{"formula": "Nb₆MnIn", "sg": "Pm3̄", "xc": "r²SCAN", "elastic constant (C11) [GPa]": 304, "elastic constant (C12) [GPa]": 84.5, "elastic constant (C44) [GPa]": 71.4}
{"formula": "La6P5Te", "sg": "C2/m", "xc": "r2SCAN+rVV10", "elastic constant (C46) [GPa]": 20.1}
{"formula": "Bi4CoS7", "sg": "C2/m", "xc": "r²SCAN", "elastic constant (C11) [GPa]": 58.8, "elastic constant (C12) [GPa]": 31.9, "elastic constant (C13) [GPa]": 23.7, "elastic constant (C22) [GPa]": 96.6, "elastic constant (C23) [GPa]": 15.4, "elastic constant (C33) [GPa]": 58.3}
{"formula": "C₃H₈Cl₅N₂NaO₂Os", "sg": "P1̄", "xc": "r2SCAN+rVV10", "elastic constant (C45) [GPa]": 0.7, "elastic constant (C46) [GPa]": -0.1, "elastic constant (C56) [GPa]": 0.1}
{"formula": "MoCr₂Ge", "sg": "Ama2", "xc": "r²SCAN", "elastic constant (C11) [GPa]": 328, "elastic constant (C12) [GPa]": 54.9, "elastic constant (C13) [GPa]": 57.3, "elastic constant (C22) [GPa]": 290, "elastic constant (C23) [GPa]": 84.8, "elastic constant (C33) [GPa]": 262}
{"formula": "Rb₂SiAs₂", "sg": "Ibam", "xc": "r2SCAN+rVV10", "elastic constant (C44) [GPa]": 1.9, "elastic constant (C55) [GPa]": 11.1, "elastic constant (C66) [GPa]": 7.7}
{"formula": "SrAs₂S₄", "sg": "P1", "xc": "r2SCAN+rVV10", "elastic constant (C24) [GPa]": 2.3, "elastic constant (C25) [GPa]": 1.0, "elastic constant (C26) [GPa]": -0.6, "elastic constant (C34) [GPa]": 0.3, "elastic constant (C35) [GPa]": -1.3, "elastic constant (C36) [GPa]": -0.7}
{"formula": "RhAs3", "sg": "Im-3", "xc": "r²SCAN", "elastic constant (C11) [GPa]": 249, "elastic constant (C12) [GPa]": 67.9, "elastic constant (C44) [GPa]": 79.9}
{"formula": "PdSiSe₃", "sg": "C2/m", "xc": "r2SCAN+rVV10", "elastic constant (C44) [GPa]": 20.5, "elastic constant (C55) [GPa]": 4.5, "elastic constant (C66) [GPa]": 7.0, "elastic constant (C15) [GPa]": -0.3, "elastic constant (C25) [GPa]": -0.4, "elastic constant (C35) [GPa]": -0.1}
{"formula": "La₂Ni₂Zn₃Al", "sg": "Cm", "xc": "r²SCAN", "elastic constant (C44) [GPa]": 67.1, "elastic constant (C55) [GPa]": 37.2, "elastic constant (C66) [GPa]": 25.0, "elastic constant (C15) [GPa]": -1.0, "elastic constant (C25) [GPa]": -0.8, "elastic constant (C35) [GPa]": -2.6}
{"formula": "Na₉U₃Si₄O₂₀F₂", "sg": "P2/m", "xc": "r2SCAN+U", "elastic constant (C46) [GPa]": 2.2}
{"formula": "Ca2HfMoO6", "sg": "P21/c", "xc": "r2SCAN+U", "elastic constant (C44) [GPa]": 91.8, "elastic constant (C55) [GPa]": 73.1, "elastic constant (C66) [GPa]": 110, "elastic constant (C15) [GPa]": 1.4, "elastic constant (C25) [GPa]": -1.0, "elastic constant (C35) [GPa]": 5.0}